Computed values

According to PBEsol, a neutral Pt-on-Pd antisite (site 2 of 5) in PtPd12Bi3 (space group P4/mmm) (32-atom cell) has a density of states within about 0.4 eV of the Fermi level of 0.788 states/eV per atom.
At the PBEsol level, Pt_i⁰ in La3Pt2NiZn3 (space group P-62m) (cell size N_atoms = 27) shows a density of states within about 0.4 eV of the Fermi level of 0.609 states/eV per atom.
At the r2SCAN level, Cd substituting for Au (site 1 of 3) in Au5Cu3 (space group Cmmm) (1 in 20) shows a density of states within about 0.4 eV of the Fermi level of 0.277 states/eV per atom.
According to HSE06, Zn_In in PdAu5In2 (space group Pbam) (12.5% Zn-doped) has a density of states within about 0.4 eV of the Fermi level of 0.278 states/eV per atom.
At the AM05 level, BaAgZn2Ga (space group C2) shows a density of states within about 0.4 eV of the Fermi level of 0.507 states/eV per atom.
At the PBEsol level, Mg3Y3CuSi2 (space group P-62m) shows a density of states within about 0.4 eV of the Fermi level of 0.381 states/eV per atom.
According to r2SCAN, Na substituting for Sr in SrAuSbSe3 (space group P21/m) (1 in 4) has a density of states within about 0.4 eV of the Fermi level of 0.137 states/eV per atom.
At the HSE06 level, Se_Cu⁰ in CuIn2S2Se2 (space group C2) (cell size N_atoms = 35) shows a density of states within about 0.4 eV of the Fermi level of 0.401 states/eV per atom.
According to PBEsol, Mo substituting for Hf (12-fold site) in Hf5Te4 (space group I4/m) (6.67% Mo) has a density of states within about 0.4 eV of the Fermi level of 0.494 states/eV per atom.
According to HISS, Hf_Ta in TaNb2Ge6 (space group C222) (substitution level 1/4) has a density of states within about 0.4 eV of the Fermi level of 0.256 states/eV per atom.
At the LDA level, Ti_Sc in ScPtAu (space group I4mm) (20% Ti-doped) shows a density of states within about 0.4 eV of the Fermi level of 0.474 states/eV per atom.
According to r2SCAN, WV3SeTe7 (space group R3m) has a density of states within about 0.4 eV of the Fermi level of 0.269 states/eV per atom, a spin polarisation near the Fermi level of 33.75 % and a largest spin moment on one atom of 1.264 μB.